gaseous SnMe(NMe2), name: (dimethylamido)(methyl)tin by binary-encounter-Bethe (BEB) theory on G0W0 levels//ωB97X-D3(BJ) (remark: not checked against measurements) => electron energy at the ionization cross section maximum 65 eV
exchange reaction TaF5(g) + BBr3(g) → TaBrF4(g) + BBr2F(g) by ωB97M-V//ωB97X-D3(BJ) (remark: not checked against measurements; part of the path wasn't followed, so the barrier may be higher) => activation enthalpy ΔH‡ at 298 K relative to separated reactants (singlet pathway) -13.6 kJ mol⁻¹
the gas-phase ligand exchange Sc(Me-amd)Cp2 + SiH2Cl2 → ScCp2Cl + SiH2ClN(C(CH3)(NCH3))(CH3), Me-amd: N,N'-dimethylacetamidinate by PBE0-D3(BJ)//ωB97X-D3(BJ) (remark: not checked against measurements) => ΔH_rxn at 298 K -9.4 kJ mol⁻¹
perovskite phase of CaHfO3, 0% biaxially strained (001) film, P21/m structure, pseudo-cubic axes a ≤ b, single-domain fixed-strain response at 0 K by DFT (LDA) (remark: not checked against measurements; functionals give different space groups) => static κ along the a axis 39.3, b-axis static dielectric constant 23.6
3-atom Pd cluster on the bare GaAs(110) surface, most favorable adsorption geometry found, cluster unreacted with the surface by r2SCAN+rVV10 (remark: this method missed its lab check; an atom lies within the surface; a much lower form may have been missed; rests on an intact structure that is metastable against reacting with the surface; this method wrongly makes the bulk metal magnetic; the heaped form may be barely stable, or a saddle; the flat form isn't level) => E_f/atom, referenced to the bulk metal 0.56 eV
zinc telluride (space group F-43m), sodium on the zinc sublattice at the Zn-core 30° Shockley partial dislocation, Burgers vector 1/6⟨112⟩, line along ⟨110⟩, glide plane (111), core structure: glide set, unreconstructed, one defect per 17.3 Å of line by HSE06 on r2SCAN geometries (remark: the same calculation in r2SCAN missed its lab check in Si; includes the potential of a charged line, which depends on the cell) => binding energy to the dislocation (positive = attractive) at a Fermi level 0.5 eV above the VBM 0.95 eV, binding energy to the dislocation (positive = attractive) at a Fermi level 1.39 eV above the VBM 0.95 eV
polar orthorhombic (Pca21) Hf0.75Zr0.25O2 with Y on 12.5% of the cation sites and compensating vacancies on 3.12% of the O sites, stress-free, one quasi-random Hf21Zr7Y4O62 cell, single domain, axis 1 the long one and 3 along the polarization as counted from fluorite by r2SCAN+rVV10 => clamped-ion contribution to the piezoelectric constant e33 0.50 C/m², internal-relaxation part of the piezoelectric stress coefficient e33 -1.23 C/m², C33 at fixed internal atomic coordinates 428 GPa
aqueous conversion of [Cr(C4H3O6)(H2O)3] (octahedral, quartet, ligand bound by 1 alcohol O and 2 carboxyl O, protonated at alcohol O) to [Cr(C4H4O6)(OH)(H2O)3] (octahedral, quartet, ligand bound by 1 alcohol O and 1 carboxyl O, protonated at alcohol O and carboxyl O), balanced by liquid water; ligand, in any protonation state: L-tartrate by ωB97M-V/SMD//B3LYP-D4 with no outer waters (remark: not checked against measurements) => standard Gibbs energy change (ΔG°, 25 °C) 36.9 kJ mol⁻¹
4H-silicon carbide (space group P63mc), Sc_{Si}-S_{C}, 4H polytype, charge +1, on the C site with 4 Si at 1.89 Å and the Si site with 4 C at 1.88 to 1.89 Å, atom: S with 3 Si at 2.17 Å and 1 Sc at 2.46 Å, part of the defect by r2SCAN ΔSCF (remark: such values missed their lab check, which had only other elements) => S 2p core-level shift with respect to S_C in the +2 charge state -0.85 eV, initial-state S 2p binding-energy shift with respect to the S_C defect with charge +2 -0.90 eV, core-hole screening contribution to the S 2p binding-energy shift with respect to substitutional S_C with charge +2 0.05 eV
non-crystalline SiOCN with 11 atom % H (represented by Si40O40N18C10H14), reaction Si-O + HBr → Si-Br + H-O of one molecule with one Si-O bond, for one representative 1.64 Å Si–O bond, attacked Si coordinated by 2 O and 2 C, leaving O by 2 Si, Si–O–Si angle 120° by r2SCAN+rVV10 (remark: this method missed its lab check on reaction energies; the glass is a bond-switching model) => energy of reaction from the separated gas molecule and glass, negative when energetically favored 1.76 eV
Pca2_1 Hf0.5Zr0.5O2 (011) slab in vacuum (8 cation layers), P ∥ c, alt. Hf/Zr planes, F⁻ ads. on (+) face, H⁺ ads. on (−) face, 1 each per 37 Å² by HSE06 on r2SCAN+rVV10 geometries (remark: not checked against measurements; the bare film is only metastable) => ΔE_rxn per pair of charges added to the faces (clean-slab reference, HF consumed, exothermic if negative) -3.180 eV
tungsten carbide (space group P-6m2), tin diffusion via vacancies, substitutional on the C site, paired with V_C by DFT (r2SCAN) => Bader atomic charge of tin in the transition-state configuration 0.22 e, local magnetic moment on Sn in the transition state 0 Bohr magnetons, relaxation volume at the saddle point 19.2 Å3, nearest tin-carbon distance at the transition state 2.10 angstrom, nearest tin-tungsten distance at the transition state 2.36 angstrom
m-hafnium dioxide, Nb_{Hf}-La_{Hf}, charge -1, spin 1/2, about C1 symmetry, nucleus: Nb with 7 O at 1.97 to 2.27 Å, part of the defect and with the most spin by hybrid DFT (HSE06) (remark: not checked against measurements) => C_Q(⁹³Nb) -115 MHz, asymmetry parameter η 0.70
nickel disilicide (space group Fm-3m), platinum diffusion via vacancies, Si sublattice, paired with V_Si, rich limits at the elemental references or the onset of spontaneous vacancy formation, other compounds not considered by DFT (r2SCAN) (remark: this method missed its lab check; a lower, disordered structure isn't counted; may not be converged with the cell's size; an upper bound; diffusion in real samples may be far faster) => Q with thermal equilibrium vacancies (Ni-rich limit) 2.16 eV, Q with thermal equilibrium vacancies (Si-rich limit) 2.32 eV
SiH2I2 adsorbed at the bare (10-10) facet of GaN, coverage 1.01 per nm², reacted: split into SiH2I (on Ga and N) and I (on Ga), 1 I-Si bond opened by HSE06-D3//r2SCAN+rVV10 (remark: not checked against measurements; other products may be lower) => reactive adsorption energy from the gas (negative if exothermic) -4.01 eV
bilayer of GaSe-type GaInS2 (S-In-Ga-S from the bottom) on ZrS2 midway between AbC AccA and AbC BaaB stacking, site order bottom to top, uppercase = anion, coherently strained layers by optB86b-vdW (remark: not checked against measurements) => energy relative to AbC AccA stacking 19.42 meV per unit cell, d_int (distance between the layers' facing atomic planes) 3.093 angstrom, electrostatic potential jump from the vacuum below to the vacuum above 389.8 mV